Simulation summary

Compound & System & Theory & Electron work function [eV] & measured \\
\hline
delta-WN (11-20) & slab thickness = 5.7 Å & PBE & 4.48 & WN (phase not stated): work function = 5 eV \\
WGeSi & (010) surface slab, ~8 Å thick ({001} of the parent tetragonal lattice), outermost Ge replaced by C & PBE & 4.71 & - \\